gas-phase ion-pair formation e⁻ + SiH2=NH → SiH2⁺ + NH⁻ + e⁻, parent molecule: silanimine; B2GP-PLYP-D3(BJ)//ωB97X-D3(BJ) (remark: not checked against measurements); thermodynamic threshold (T = 0 K): 13.33 eV
the gas-phase ion-pair formation e⁻ + GeH3(OMe) → GeH2(OMe)⁺ + H⁻ + e⁻; r²SCAN-D4//ωB97X-D3(BJ) (remark: not checked against measurements); thermodynamic threshold (T = 0 K): 10.08 eV
gas-phase dissociative ionization e⁻ + Rh(hfac) → Rh⁺ + hfac + 2 e⁻, hfac: hexafluoroacetylacetonato; B2GP-PLYP-D3(BJ)//ωB97X-D3(BJ) (remark: not checked against measurements; a ground state's spin is unsure; an atom's spin-orbit lowering may be too small); thermodynamic threshold (T = 0 K): 11.28 eV
gas-phase dissociative ionization e⁻ + Me2CO → CH3CO⁺ + CH3 + 2 e⁻, parent molecule: acetone; CCSD(T)//ωB97X-D3(BJ); thermodynamic threshold (T = 0 K): 10.49 eV